Calculated properties

Compound & Space group & Method & Shortest Co–B bond length [Å] & Shortest Y–B bond length [Å] & Shortest Ac–B bond length [Å] \\
\hline
AcB$_{4}$Co$_{4}$Y & P4/mmm & r²SCAN & 1.97 & 2.91 & 3.15 \\